Calculated properties

| crystal | symmetry | case | theory | result |
|---|---|---|---|---|
| Si4C3Ge | Amm2, No. 38 | C_i[0] center, calculated in a cell of 48 atoms | DFT-r2SCAN | maximum atomic displacement in the host lattice 0.910 Å |
| GaInAlPSb2(110) | C2221, No. 20 | 11.5 Å thick layer | DFT (LDA) | VBM depth below vacuum 4.6 eV |
| TiNiS2 | Imm2 | - | MACE-MPA-0 (machine-learned potential) | Voigt–Reuss–Hill shear modulus 36.63 GPa; E_Hill 97.22 GPa; VRH Poisson's ratio 0.327; polycrystalline longitudinal elastic wave velocity v_l 5.467 km s⁻¹; isotropic aggregate V_S 2.771 km s⁻¹; elastic-constant Debye temperature T_D 376.2 K |
| Sc2CSe | P3m1 | (11-20) surface, 3.8 Å film | DFT-PBE | CBM depth below vacuum 3.7 eV |
| ordered Ru2Ge0.5Si0.5 | Pmn21, No. 31 | - | DFT-r2SCAN | volume per atom 13 Å3/atom |
| ordered In0.5Ga0.5Te | R-3m, No. 166 | - | DFT (LDA) | density of states within about 0.4 eV of the Fermi energy 0.406 states/eV per atom |
| GaN | - | (10-10) film, about 11 Å thick, with In for the outermost Ga | vdW-DF-cx | VBM depth below vacuum 4.7 eV |
| CrTiC2 | R-3m, No. 166 | v_Ti[0] center, 28-atom host supercell, chemical potentials taken from the elemental phases | DFT-r2SCAN | formation energy 5.4 eV |
| NiCo3B2 | Cmmm, No. 65 | - | DFT (LDA) | density of states within about 0.4 eV of the Fermi energy 1.060 states/eV per atom; spin polarisation of the electronic states near the Fermi level -34.72 %; maximum spin magnetic moment on a single atom 0.776 μB |
| LiMg2Ag | Fm-3m | (110) surface, 9.4 Å film | DFT-PBE | E_surf 0.8 J/m^2 |
| Ni2Co2Fe | I4/mmm, No. 139 | - | MEAM (force field) | Voigt–Reuss–Hill shear modulus 84.93 GPa; E_Hill 225.6 GPa; C11 349.9 GPa; C12 82.07 GPa; C13 207.6 GPa; C33 302.9 GPa |
| GeSeS | Cc, No. 9 | - | DFT-PBE | mixing energy relative to GeSe2 and GeS2 in the Fdd2 structure 0.704 meV/atom |
| NiCu3 | Pm-3m, No. 221 | - | DFT-r2SCAN | density of states within about 0.2 eV of the Fermi energy 0.485 states/eV per atom |
| thallium arsenic selenide | R3m, No. 160 | As_Se[0] center, calculated in a cell of 28 atoms | DFT-r2SCAN | mean radial shift ⟨Δr⟩ of the defect's first neighbours (negative if inward) -0.015 Å; maximum atomic displacement in the host lattice 0.096 Å |
| ordered PbHf0.5Zr0.5O3 | R3m, No. 160 | Hf_Pb[0] center (site 1 of 2), calculated in a cell of 30 atoms | DFT-PBEsol | mean radial shift ⟨Δr⟩ of the defect's first neighbours (negative if inward) -0.082 Å; maximum atomic displacement in the host lattice 0.173 Å |
| CaB6 | Pm-3m | Hf substituting for Ca, 1 in 8 | DFT-PBE | theoretical ε(lowest unoccupied) − ε(highest occupied) 0.000 eV |